{"compound": "ordered SrZr0.5Ti0.5O3", "space_group": "No. 25", "method": "rigid-ion Morse (force field)", "energy relative to the P4/mmm structure [meV/atom]": 0.00}
{"compound": "TiW", "space_group": "No. 221", "method": "LDA (VWN)", "remark": "doubtful: it includes the strain energy of another functional's geometry", "energy relative to the P4/mmm structure [meV/atom]": -87.70}
{"compound": "ordered BaZr0.5Ti0.5O3", "space_group": "No. 225", "method": "MACE-MPA-0 (machine-learned potential)", "energy relative to the P4/mmm structure [meV/atom]": -17.45}